Simulation summary

HSE06 gives W2Ir3RhAl2 (I4mm, No. 107) a formation energy per atom of -0.76 eV atom⁻¹.
PBEsol predicts that Rh3Co2Al5 (P2/m, No. 10) has a formation energy per atom of -0.89 eV atom⁻¹.
r2SCAN-L predicts that Pd8Ga2Ge (Immm) (remark: doubtful: it includes the strain energy of another functional's geometry) has a formation energy per atom of -0.43 eV atom⁻¹.
rev-vdW-DF2 predicts that an isolated sheet of ordered Sn0.5Ge0.5Se2 (P2/m, No. 10) (thickness 1 layer) has a formation energy per atom of -0.14 eV atom⁻¹.
r2SCAN gives Cd3S2Se (Cc) a formation energy per atom of -0.78 eV atom⁻¹.
HSE06 predicts that Ca3RhIn3Ge2 (P-62m, No. 189) (remark: doubtful: it includes the strain energy of another functional's geometry) has a formation energy per atom of -0.62 eV atom⁻¹.
MACE-MPA-0 (machine-learned potential) gives WPd3 (I4/mmm) a formation energy per atom of -0.04 eV atom⁻¹.
r2SCAN gives Ir2ZnGa (P4/mmm, No. 123) a formation energy per atom of -0.39 eV atom⁻¹.
r2SCAN+SOC gives CaMgCu (P4/nmm, No. 129) a formation energy per atom of -0.08 eV atom⁻¹.
HSE06 gives K2YO6I (Fm-3m) a formation energy per atom of -1.73 eV atom⁻¹.
LDA gives Na2TlPO4 (I-42m, No. 121) (remark: doubtful: it includes the strain energy of another functional's geometry) a formation energy per atom of -2.19 eV atom⁻¹.
PBEsol predicts that Co3PdNi3 (I4mm, No. 107) has a formation energy per atom of 0.04 eV atom⁻¹.
PET-OMAD-S (machine-learned potential) gives In6Ga2Bi (C2/m, No. 12) a formation energy per atom of 0.03 eV atom⁻¹.
PBEsol gives ScZr2Au6 (C2/m) a formation energy per atom of -0.67 eV atom⁻¹.
r2SCAN+rVV10 gives Sr2Pb4O4BrCl3 (P1, No. 1) a formation energy per atom of -1.94 eV atom⁻¹.
PET-OMAD-S (machine-learned potential) gives CaAuAgIn (F-43m, No. 216) a formation energy per atom of -0.46 eV atom⁻¹.
PBEsol predicts that UPS (P4/nmm, No. 129) has a formation energy per atom of -1.20 eV atom⁻¹.
PET-MAD-S 1.6 (machine-learned potential) predicts that HfZrSe3 (R-3, No. 148) has a formation energy per atom of -1.52 eV atom⁻¹.
HSE06 gives GeSc2Te4 (I-4, No. 82) a formation energy per atom of -0.77 eV atom⁻¹.
r2SCAN-L gives BaPdZn2 (Cmcm, No. 63) (remark: doubtful: it includes the strain energy of another functional's geometry) a formation energy per atom of -0.46 eV atom⁻¹.
LDA predicts that SrAgP (P63/mmc, No. 194) (remark: doubtful: it includes the strain energy of another functional's geometry) has a formation energy per atom of -0.85 eV atom⁻¹.
optB88-vdW predicts that Cs2Rb3CuSb2 (R3m, No. 160) has a formation energy per atom of -0.53 eV atom⁻¹.
PBEsol predicts that PdTe5 (P2/m, No. 10) has a formation energy per atom of -0.17 eV atom⁻¹.
r2SCAN+SOC gives KLi2AcBi2 (P-3m1, No. 164) (remark: doubtful: it includes the strain energy of another functional's geometry) a formation energy per atom of -0.84 eV atom⁻¹.